TiCo3Al5 (space group Imm2, No. 44)
functional: WC
remark: doubtful: it includes the strain energy of another functional's geometry
E_f: -0.26 eV/atom

HfMgTi2P2 (space group I4mm)
functional: DFT-r2SCAN
remark: doubtful: the average over energy may be far from the value at the Fermi level itself, and can even change the other way
density of states N(E) averaged over approximately EF ± 0.2 eV: 0.841 states/eV per atom

Sr2Pd2SiGe5 (space group Amm2, No. 38)
functional: rMS-RPBEl
density of states N(E) averaged over approximately EF ± 0.2 eV: 0.351 states/eV per atom

Sr2LaRuO6 (space group P-1, No. 2)
functional: MACE-MPA-0+D3(BJ) (machine-learned potential)
E_f: -2.59 eV/atom